We ran r2SCAN+rVV10 on a polar o-phase (Pca21) HfO2 (001) film with 4 layers of metal ions and vacuum on both sides (spontaneous polarization along c, positive termination takes up 1 OH⁻ and negative termination 1 H⁺, both per 26 Å²) (remark: not checked against measurements) and found that its diagonal component of the surface stress tensor along the 5.01 Å cell edge (tension positive) is 1.83 N/m, its in-plane surface stress normal to the 5.01 Å lattice vector (positive = tensile) is -0.61 N/m and its magnitude of the surface shear stress along the 5.01 Å cell edge is 2.70 N/m.